Compound	Symmetry	Theory	Remark	Result
Sc2MgIr4Al	P4/mmm	r2SCAN	metallic, and in good metals electrons carry most of the heat	K/G 2.02; longitudinal wave speed c_L 5.03 km/s; sound velocity v_T (shear mode) 2.74 km/s; Debye-averaged speed of sound 3.06 km/s; T_Debye 367 K; minimum lattice contribution to the thermal conductivity 0.95 W/mK
C13H8BBr9N6Pd	P-1	r2SCAN+rVV10	-	B-site V_zz -1.75 ×10²¹ V/m²; B-site field-gradient asymmetry parameter 0.16; B quadrupolar coupling magnitude 1.72 MHz; B NQR frequency ν_NQR (highest line) 0.863 MHz